DFT results

With PET-OMat-S (machine-learned potential), we obtain for Mg3Zn2CdCl6 (#12) (remark: doubtful: the cell and its end members may not have kept one structure) an excess enthalpy over a mechanical mixture of R-3m MgCdCl2 and R-3m MgZnCl2 of -1.858 meV per atom.